Computed values

When InGaSb2 (P3m1) (+3% uniaxial strain along [1-100]) is calculated with PET-OMAD-S (machine-learned potential), the lowest optical phonon at the zone centre (negative if imaginary) is 32.55 cm⁻¹.
When Cl10Cs6FeZn (I-42m) is calculated with PET-OMat-S (machine-learned potential), the lowest optical phonon at the zone centre (negative if imaginary) is 21.57 cm⁻¹.
When nickel diarsenide (C2/c) (+3% [001] uniaxial strain, lateral dimensions fixed) is calculated with DFT (PBEsol), the lowest optical phonon at the zone centre (negative if imaginary) is 46.79 cm⁻¹.
We ran DFT (PBEsol) on FeLiN (P63mc) and found that its lowest optical phonon at the zone centre (negative if imaginary) is 62.02 cm⁻¹.
We ran DFT (LDA) on GeSi5 (P3m1) (at a pressure of 4 GPa) and found that its lowest optical phonon at the zone centre (negative if imaginary) is 59.13 cm⁻¹.
When Cr3HfN4 (Pm-3m) is calculated with MACE-MPA-0 (machine-learned potential) (remark: not the ground state), the lowest optical phonon at the zone centre (negative if imaginary) is 102.9 cm⁻¹.
We ran MACE-MPA-0 (machine-learned potential) on Ge7C (Amm2) and found that its lowest optical phonon at the zone centre (negative if imaginary) is 65.53 cm⁻¹.
When C4GeSi5 (P3m1) is calculated with DFT (PBEsol), the lowest optical phonon at the zone centre (negative if imaginary) is 33.62 cm⁻¹.